First-principles data

[r²SCAN] orthorhombic V4TiTaHf2Ge4 in Amm2: formation energy referenced to the Cmcm phases of HfTiV2Ge2 and HfTaV2Ge2 = -10.50 meV/atom